Within r2SCAN shifted to the HSE06 gap, Li$_4$NH (space group No. 88) is found to have a refractive index n (λ → ∞) of 2.07, an electronic contribution to the dielectric constant of 4.28, an index of refraction at 589 nm of 2.21, a Δn(λ → ∞) of 0.113, a birefringence at 589 nm of 0.151 and an Abbe value of 9.5.

K$_2$FeF$_5$ (space group No. 62) was studied in r2SCAN+U shifted to the HSE06 gap, where its refractive index n (λ → ∞) equals 1.48, its electronic contribution to the dielectric constant equals 2.19, its index of refraction at 589 nm equals 1.49, its Δn(λ → ∞) equals 0.005, its birefringence at 589 nm equals 0.005 and its Abbe value equals 53.